Computed values

| Compound | Space group | System | Method | Remark | Result |
|---|---|---|---|---|---|
| monoclinic ZrO2 | P21/c | Ca on Zr's site next to interstitial H, charge -1, C1 symmetry, atom: the defect's H, with 1 O, 1 Ca and 1 Zr as neighbours | r2SCAN | - | H···O distance to the nearest acceptor that the O–H bond points toward 1.75 Å; O···O distance to the nearest acceptor that the O–H bond points toward 2.64 Å; O-H···O angle to the nearest acceptor that the O-H bond points toward 148 degrees |
| WF2Cl3 + F⁺ + 2e⁻ channel in the electron ionization of gas-phase WF3Cl3 | - | - | r2SCAN-D4//ωB97X-D3(BJ) | not checked against measurements | 0 K thermochemical limit for the reaction 21.99 eV |
| amorphous InGaZnO4 of low density (5.53 g/cm³) | - | Zn atom (bonded to 4 O at 1.87 to 2.04 Å), defect-free, quenched sample 3 | r2SCAN with semicore states | such values missed their lab check; a learned potential made the glass | C_Q (e²qQ/h) of ⁶⁷Zn 29.4 MHz |
| a-AlF3 | - | ligand transfer F* + Hhfac → hfac* + HF, which hands hfac to a top Al atom (originally bonded to 5 F), 1.39 nm² surface cell | rev-vdW-DF2//r2SCAN+rVV10 | r2SCAN+rVV10 missed its lab check on barriers; a higher saddle may lie on the way; a lower path may exist; one site of one small amorphous model; the barrier may be largely the molecule's release from another site | energy barrier from the adsorbed state 1.65 eV; E_TS relative to the separated reactants 0.19 eV; reverse activation barrier relative to the adsorbed products 0.09 eV |
| Sb(NMe2)3 adsorbed on hydroxylated α-Al2O3(0001), with 15.3 bridging OH per nm² | - | intact molecule, surface coverage 0.73 nm^-2 | HSE06-D3//r2SCAN+rVV10 | not checked against measurements | adsorption energy, negative when adsorption is favourable -1.02 eV |
| isolated neutral K–Ru atom pair | - | lowest electronic state found, relative to the separated-atom limit | scalar-relativistic CCSD(T) | not checked against measurements; less sure, as one determinant describes the pair poorly | V(r = 1.8 Å) 2.784 eV |
| Si(100)-(2×1) passivated with one H per dimer atom (two per dimer) | - | etch step F2(g) → 2 F (together on a further Si), with the surface's Si-Si and Si-H parted (the first reaction of F2 near the Si-Si dimer bond of (*Si)2(*SiH)SiF), 1.18 nm² surface cell | transition-state theory on HSE06-D3(BJ)//r2SCAN+rVV10 | r2SCAN+rVV10 missed its lab check on barriers; another bond may react more easily; the saddle may be that of another motion | log10 of the rate per vacant site in s⁻¹ for barrier crossing from the gas phase, 1 Torr and 25 °C 3.2; log10 of the rate per vacant site in s⁻¹ for barrier crossing from the gas phase, 1 Torr and 250 °C 3.4; log10 of the rate per vacant site in s⁻¹ for barrier crossing from the gas phase, 1 Torr and 600 °C 3.7 |
| gas-phase reaction InH2(tBu) → InH + isobutane | - | - | ωB97M-V//PBE0-D3(BJ) | not checked against measurements | enthalpy change of the reaction at 298 K -35.9 kJ mol⁻¹; reaction free energy at 298 K and 1 bar -71 kJ mol⁻¹; reaction free energy at 500 K and 1 bar -95 kJ mol⁻¹; reaction free energy at 700 K and 1 bar -118 kJ mol⁻¹ |
| W-doped InGaZnO4 (R3m, 6.25% of In sites, 7.7×10²⁰ cm⁻³) | - | crystal with Ga and Zn in separate layers, periodic array of neutral dopants, at the undoped r2SCAN lattice, site symmetry 3m, no spin-orbit coupling | LAK on r2SCAN geometries | not checked against measurements; its carriers are neither clearly free nor bound | VBM shift upon doping, with host-core alignment -0.002 eV; VBM spectral weight 99 %; fraction of the valence band edge state on tungsten 0.0 %; valence band edge spin splitting (minority minus majority) 0.002 eV; host-core-aligned shift of the conduction band minimum (CBM) with doping 0.013 eV; retained spectral weight at the conduction band minimum (CBM) 88 % |
| SiO2(101) (α-cristobalite, 4.9 Si–CH3 nm⁻²) | - | surface Si atom (bonded to 3 O, and to F of the adsorbate; 2.3 Å below the adsorbate-free surface's top heavy atom) beside reacted NF3 (split into CH3F2N (with CH3 from the slab, with no bond to the surface) and F (on Si)), surface coverage 0.61 nm⁻² | r2SCAN ΔSCF on r2SCAN+rVV10 geometries | its lab check passed, but had no case like this; other products may be lower | Si 2p3/2 BE (vs. E_vac of the adsorbate-free surface, one-point calibration to experiment) 108.12 eV; Si 2p3/2 core-level shift with respect to the substrate line 0.66 eV; initial-state contribution to the Si 2p3/2 core-level shift relative to the substrate peak 0.40 eV; Si 2p3/2 XPS shift due to final-state effects, measured from the substrate's own peak 0.26 eV |
| splitting of CH3NC(CH3)(O)NCH3* into co-products CH3NC(CH3)O* and CH3N* on the (111) face of nickel | - | - | rev-vdW-DF2 | this method missed its lab check | activation barrier relative to the adsorbed reactant 0.28 eV |
| reaction Ir(acac)(CO)2* → Ir(acac)(CO)* + CO* on Ir(111) | - | acac: acetylacetonate | optB88-vdW//rev-vdW-DF2 | the same calculation in rev-vdW-DF2 missed its lab check | activation barrier relative to the adsorbed reactant 0.45 eV; apparent activation energy relative to the gas-phase reactant -2.55 eV |
| the gas-phase dissociative ionization e⁻ + GaH2(NiPr2) → GaH2⁺ + NiPr2 + 2 e⁻ | - | - | B2GP-PLYP-D3(BJ)//ωB97X-D3(BJ) | not checked against measurements | 0 K thermochemical limit for the reaction 10.44 eV |
| reaction InOI(g) + e⁻ → InI⁺(g) + O(g) + 2e⁻ | - | - | r2SCAN-D4//ωB97X-D3(BJ) | not checked against measurements | 0 K thermochemical limit for the reaction 11.25 eV |
| substitutional Ir at a site 4.4 Å below the W(110) surface | - | - | RPBE on rescaled rev-vdW-DF2 geometries | the same calculation in rev-vdW-DF2 missed its lab check on pure metals | Ir-for-W substitution energy vs. solid iridium and tungsten 0.70 eV |
| freestanding HfO2 membrane with (110) faces and 7 cation layers, derived from the polar oIII polymorph (Pca2_1) | - | polar along c, both faces bare | r2SCAN+rVV10 | not checked against measurements | surface energy (mean of both faces) 2.16 J/m²; energy above the bulk monoclinic (P21/c) polymorph 747.6 meV per cation; parent bulk phase energy with the monoclinic (P21/c) bulk set to zero 44.8 meV per cation; absolute electrostatic potential energy difference between the vacuum regions on either side of the slab 0.13 eV |
| Al vacancy on Al/Mo-terminated A15 Mo3Al(100) | - | unreconstructed, termination with the lowest surface energy | RPBE + transition-state theory with r2SCAN vibrations | the same calculation in r2SCAN missed its lab check on pure metals' adatoms; a lower path may exist; this ideal face wouldn't be stable in equilibrium | log₁₀ D for surface migration of the defect along the faster of two orthogonal directions at 300 °C (D in cm²/s) -17.9; log10 of the surface mass-transfer diffusivity δD in cm³/s at 100 °C along the faster-diffusing of two orthogonal surface axes of a stoichiometric crystal -64.3; log10 of the surface mass-transfer diffusivity δD in cm³/s at 300 °C along the faster-diffusing of two orthogonal surface axes of a stoichiometric crystal -44.3; log10 of the surface mass-transfer diffusivity δD in cm³/s at 400 °C along the faster-diffusing of two orthogonal surface axes of a stoichiometric crystal -38.7 |
| Ruddlesden–Popper (RP) compound Sr4Ti3O10 | - | (001) film at -3% biaxial strain, space group Cmce | PBEsol | not checked against measurements; the Ruddlesden-Popper cell can't hold tilts that may lower it | strain energy with respect to the stress-free structure 359.6 meV per formula unit; average in-plane stress (tensile positive) -8.9 GPa |
| second intermediate for Si-N bond breaking in wet etching of silicon nitride by aqueous NH2O⁻ (cluster model Si(NH2)3-NHSiH3) | - | 3 further explicit waters, etchant at 1 mol/L, associative path; at this point: adduct | ωB97M-V/SMD//B3LYP-D4 | - | Wiberg bond index of the Si–N bond to the leaving group 0.35; IAO partial charge of the central Si 1.71 e; net atomic charge of the leaving N from IAO population analysis -0.97 e; WBI of the newly formed Si–O bond 0.56 |
| wurtzite AlN with Sc on 29.2% of the cation sites | - | stress-free, one quasi-random Al34Sc14N48 cell, single domain | HSE06 | - | piezoelectric tensor component e33 2.33 C/m²; piezoelectric tensor component e31 -0.72 C/m²; piezoelectric tensor component e15 -0.25 C/m²; piezoelectric stress constant e31,f of a clamped thin film -2.05 C/m² |
| amorphous In-Ga-Zn oxide (In:Ga:Zn = 2:2:1) | - | O atom (neighbours In at 2.08 Å (which has 5 O), In at 2.08 Å (6 O), In at 2.11 Å (5 O); 2.6 Å from the defect) at interstitial H (charge -1; as H on metal; nearest metals In at 1.9 Å, In at 2.0 Å, Ga at 2.6 Å, Ga at 3.1 Å and In at 3.1 Å) | HSE06 on r2SCAN geometries | such values missed their lab check; a learned potential made the glass; usually not the lowest form at this charge | nuclear quadrupole coupling constant C_Q of ¹⁷O 4.67 MHz; electric field gradient asymmetry parameter 0.59 |
| monoclinic (P21/c) ZrO2 with uncompensated vacancies on 3.12% of the O sites | - | clamped to the polar phase's (001) plane at +2% biaxial strain, in its own lowest orientation, Zr32O62 cell | r2SCAN+rVV10 | - | effective coordination number of zirconium 6.5; mean bond length around Zr 2.139 Å; effective coordination number of oxygen 3.4; mean bond length around O 2.141 Å |
| isolated Au atom on suspended defect-free single-layer 2H-WSe2, strained 6% biaxially in tension | - | - | RPBE on r2SCAN+rVV10 geometries | the same calculation in r2SCAN+rVV10 missed its lab check | E_ads at the most favorable site, referenced to the isolated atom, positive for binding 0.28 eV; ΔE_TS for atom permeation, referenced to the gas-phase atom 1.69 eV |
| cubic rocksalt (B1) Al0.75Sc0.25N doped with germanium on 6.25% of the cation sites, charge-balanced by vacancies on 2.08% of the cation sites | - | stress-free, Al32Sc12Ge3N48 SQS supercell, one configuration | HSE06 on r2SCAN+rVV10 geometries | this method missed its lab check | calculated bandgap energy (counting any defect levels) 3.01 eV |